CsGe2Hf2S2 (I4/mmm, No. 139) was studied in r²SCAN+rVV10, where its bulk modulus K equals 74 GPa. Within r²SCAN, Cs3KLi2O8P2 (P1, No. 1) is found to have a bulk modulus K of 49 GPa. Within r²SCAN, IrSiAsP (P21/c) is found to have a bulk modulus K of 159 GPa. Within r²SCAN+U+rVV10, the nickel vanadium fluoride NiV2F12 (P21, No. 4) is found to have a bulk modulus K of 24 GPa. the hafnium zirconium tantalum nitride Hf2ZrTa4N8 (P2/m, No. 10) was studied in PBEsol, where its bulk modulus K equals 275 GPa. Hg2In8S13Se3Sn (R3m, No. 160) was studied in r²SCAN+rVV10, where its bulk modulus K equals 65 GPa. the yttrium gold telluride YAuTe2 (Cm, No. 8) was studied in r²SCAN+rVV10, where its bulk modulus K equals 41 GPa. Pd2GaSn3 (Pcca) was studied in r²SCAN, where its bulk modulus K equals 95 GPa. PtZn2Ga intermetallic (P63/mmc, No. 194) was studied in r²SCAN+rVV10, where its bulk modulus K equals 140 GPa. Within r²SCAN+rVV10, ThNi3 intermetallic (R-3m, No. 166) is found to have a bulk modulus K of 158 GPa. LaPd3Si (P4/nmm) was studied in r²SCAN, where its bulk modulus K equals 126 GPa. BeN2Si (P41212, No. 92) was studied in r²SCAN, where its bulk modulus K equals 227 GPa. Within r²SCAN, the aluminum antimonide AlSb (P42/mnm, No. 136) is found to have a bulk modulus K of 48 GPa. As measured, AlSb (zincblende, F-43m) has a bulk modulus of 57 GPa (EDXD). Within PBEsol, Li2Co2Ga3 intermetallic (I4/mmm, No. 139) is found to have a bulk modulus K of 57 GPa. Within r²SCAN, LiGeBO4 (I-4) is found to have a bulk modulus K of 98 GPa. Within r²SCAN, Hf4Ta2Mo4Pb3 intermetallic (P4/mmm, No. 123) is found to have a bulk modulus K of 104 GPa. RbLi4AsI2 (P4/mmm) was studied in r²SCAN+rVV10, where its bulk modulus K equals 22 GPa. Within r²SCAN, Mg3Ga8Al2Sn3P16 (P-42c) is found to have a bulk modulus K of 77 GPa. the magnesium beryllium platinum oxide MgBePtO4 (Pnma, No. 62) was studied in r²SCAN, where its bulk modulus K equals 165 GPa. Within r²SCAN+rVV10, CuInSiS4 (I-4) is found to have a bulk modulus K of 53 GPa. the rhodium silicide Rh5Si3 (Pbam, No. 55) was studied in r²SCAN, where its bulk modulus K equals 209 GPa. O23Si12 (P2, No. 3) was studied in r²SCAN, where its bulk modulus K equals 29 GPa. Within r²SCAN, Sr2ZnO3 (C2/c) is found to have a bulk modulus K of 91 GPa. Zr5Sb3O (P63/mcm) was studied in r²SCAN, where its bulk modulus K equals 132 GPa. Within r²SCAN, the lithium zinc vanadium oxide LiZnVO4 (R3, No. 146) is found to have a bulk modulus K of 74 GPa. Within r²SCAN, the manganese aluminum telluride Mn3Al2Te6 (P-31c, No. 163) is found to have a bulk modulus K of 37 GPa. B3LiNaSi (P-3m1, No. 164) was studied in r²SCAN, where its bulk modulus K equals 53 GPa. Within r²SCAN+rVV10, In6Mo23Rb2S14Se10W (Pm, No. 6) is found to have a bulk modulus K of 45 GPa. Within r²SCAN, BeGe3Hf2Se (P4/nmm, No. 129) is found to have a bulk modulus K of 121 GPa. Within r²SCAN, the zirconium gallium carbide Zr9Ga2C6 (P2/m, No. 10) is found to have a bulk modulus K of 158 GPa. AlBeGaN4Si (Pc, No. 7) was studied in r²SCAN, where its bulk modulus K equals 218 GPa. the bismuth magnesium aluminum telluride Bi2Mg4Al8Te13 (I-4, No. 82) was studied in r²SCAN+rVV10, where its bulk modulus K equals 32 GPa.